{"compound": "Pd2CeSi2(100) surface", "space_group": "I4/mmm", "system": "6.2 Å film", "method": "PBEsol", "surface energy [J/m²]": 1.72}
{"compound": "AuV8(110) surface", "space_group": "I4/mmm", "system": "12.5 Å film", "method": "HSE06", "remark": "doubtful: it includes the strain energy of another functional's geometry", "surface energy [J/m²]": 3.28}
{"compound": "Ni5Co4(100) surface", "space_group": "I4/mmm", "system": "14.7 Å film", "method": "MEAM (force field)", "surface energy [J/m²]": 2.00}
{"compound": "In4GeS3(100) surface", "space_group": "I4/mmm", "system": "13.9 Å film", "method": "HISS", "remark": "doubtful: it includes the strain energy of another functional's geometry", "surface energy [J/m²]": 0.33}
{"compound": "Ni8PtCo4(110) surface", "space_group": "C2/m", "system": "9.6 Å film", "method": "PBEsol", "surface energy [J/m²]": 2.77}
{"compound": "Al2Rh2Ca(100) surface", "space_group": "P4/mbm", "system": "3.7 Å film", "method": "PET-MAD-S 1.6 (machine-learned potential)", "surface energy [J/m²]": 1.95}
{"compound": "Bi2InS4Cl", "space_group": "C2/m", "system": "(010) surface, 3.9 Å film", "method": "SevenNet-l3i5 (machine-learned potential)", "surface energy [J/m²]": 0.14}
{"compound": "Zn3Zr2(100) surface", "space_group": "P4/mbm", "system": "12.9 Å film", "method": "HSE06", "remark": "doubtful: it includes the strain energy of another functional's geometry", "surface energy [J/m²]": 1.85}
{"compound": "TiAg2MgS4(100) surface", "space_group": "I-4", "system": "11.3 Å film", "method": "PET-OMAD-S (machine-learned potential)", "surface energy [J/m²]": 0.49}
{"compound": "NbHf3VC5(010) surface", "space_group": "Imm2", "system": "9.0 Å film", "method": "r2SCAN", "surface energy [J/m²]": 1.56}
{"compound": "YCuSb2", "space_group": "P4/nmm", "system": "(100) surface, 8.5 Å film", "method": "PBEsol", "surface energy [J/m²]": 0.95}
{"compound": "ZnSe", "space_group": "Pmmn", "system": "(100) surface, 8.0 Å film", "lab value": "ZnSe (F-43m): surface energy 0.6 J/m² ((110) face, fracture energy, fracture experiments)", "method": "r2SCAN", "surface energy [J/m²]": 0.37}
{"compound": "AgPd4(10-11) surface", "space_group": "R-3m", "system": "7.1 Å film", "method": "EAM (force field)", "surface energy [J/m²]": 1.60}
{"compound": "Cs5AuBr4", "space_group": "I4/mmm", "system": "(001) surface, 18.0 Å film", "method": "HSE12", "remark": "doubtful: it includes the strain energy of another functional's geometry", "surface energy [J/m²]": 0.08}
{"compound": "Ca2NH", "space_group": "R-3m", "system": "(11-20) surface, 10.6 Å film", "method": "PBEsol", "surface energy [J/m²]": 1.22}
{"compound": "Nb6VPd", "space_group": "I4/mmm", "system": "(100) surface, 9.1 Å film", "method": "HSE06", "remark": "doubtful: it includes the strain energy of another functional's geometry", "surface energy [J/m²]": 2.29}
{"compound": "NiPd2Co2(11-20) surface", "space_group": "R3m", "system": "5.2 Å film", "method": "HSE12s", "remark": "doubtful: it includes the strain energy of another functional's geometry", "surface energy [J/m²]": 1.33}
{"compound": "MnB4(010) surface", "space_group": "Pnnm", "system": "13.3 Å film", "method": "r2SCAN", "remark": "doubtful", "surface energy [J/m²]": 3.99}
{"compound": "Hf5MoRu4", "space_group": "P4/mmm", "system": "(101) surface, 12.6 Å film", "method": "PET-OMAD-S (machine-learned potential)", "surface energy [J/m²]": 2.83}
{"compound": "MgHgTe2", "space_group": "Pmn21", "system": "(100) surface, 9.2 Å film", "method": "PET-MAD-S 1.6 (machine-learned potential)", "surface energy [J/m²]": 0.29}
{"compound": "PdRa2O3(100) surface", "space_group": "Immm", "system": "7.9 Å film", "method": "PET-MAD-S 1.6 (machine-learned potential)", "surface energy [J/m²]": 1.02}
{"compound": "SnAuPd3(001) surface", "space_group": "C2/c", "system": "9.2 Å film", "method": "PBEsol", "surface energy [J/m²]": 1.22}
{"compound": "Fe5Co", "space_group": "P-3m1", "system": "(11-20) surface, 7.9 Å film", "method": "PBEsol", "surface energy [J/m²]": 2.83}
{"compound": "ordered Hf0.5Zr2.5C2(100) surface", "space_group": "C2/m", "system": "6.9 Å film", "method": "r2SCAN", "surface energy [J/m²]": 1.49}